{"formula": "yttrium and vanadium co-doped Hf0.5Zr0.5O2, monoclinic P21/c polymorph, 9.38% and 9.38% of cation sites respectively", "case": "stress-free, one quasi-random Hf13Zr13Y3V3O64 cell", "xc": "r2SCAN+rVV10", "average dynamical charge of Y, Born (transverse) [e]": 3.95, "average dynamical charge of Hf, Born (transverse) [e]": 5.26, "average dynamical charge of Zr, Born (transverse) [e]": 5.33, "average dynamical charge of V, Born (transverse) [e]": 5.56, "average dynamical charge of O, Born (transverse) [e]": -2.60}
{"formula": "hydrogen-passivated Si(100)-2×1 surface with one hydrogen atom on each dimer atom", "case": "etch step (*Si)2(*SiH)SiH + Br(g) → (*Si)2(*SiH)Si• + HBr(g) (Br• taking H), 1.18 nm² cell", "xc": "HSE06-D3(BJ)//r2SCAN+rVV10 with a ωB97M-V cluster correction", "remark": "r2SCAN+rVV10 missed its lab check on barriers; a barrierless path may exist; a lower path may exist; semilocal DFT tends to lower or remove radicals' barriers; the product is barely a minimum; the saddle may be that of another motion", "reverse activation barrier with respect to the adsorbed final state [eV]": 0.01, "effective barrier (largest energy rise from an earlier to a later state along the pathway, including desorption) [eV]": 0.16}